First-principles data

An antimony-for-arsenic substitution in Ga4N3As in Pm, #6 (sublattice concentration 1/4) was studied in HSE06 (remark: doubtful: it includes the strain energy of another functional's geometry), where its substitutional energy equals 2.2 eV.
Within GAM, W substituting for Hf in HfNi2ZnAl4 in I4/mmm (1 in 4) (remark: doubtful: it includes the strain energy of another functional's geometry) is found to have a substitutional energy of 1.1 eV.
A lithium-for-silver substitution in AgAsO3 in R-3, #148 (sublattice concentration 1/8) was studied in PBEsol, where its substitutional energy equals -3.5 eV.
Within HSE06, a gold-for-cadmium substitution in MgCdSn2As4 in I-4, #82 (sublattice concentration 1/8) is found to have a substitutional energy of 1.5 eV.
A magnesium-for-silver substitution in Ag2GeS3 in Cm, #8 (sublattice concentration 1/12) was studied in r²SCAN+rVV10+SOC (remark: doubtful: it includes the strain energy of another functional's geometry), where its substitutional energy equals -1.9 eV.
Within r²SCAN, a zinc-for-lithium substitution (site 1 of 2) in Li2PbGeCl6 in R3, #146 (sublattice concentration 1/6) is found to have a substitutional energy of 3.7 eV.
Within HSE06, a lead-for-tantalum substitution in TaW in P4/nmm, #129 (sublattice concentration 1/16) is found to have a substitutional energy of 2.2 eV.
A gold-for-zinc substitution (next to 4 Se) in HgZnSeTe in P-4m2, #115 (sublattice concentration 1/8) was studied in SevenNet-0 (machine-learned potential), where its substitutional energy equals 1.2 eV.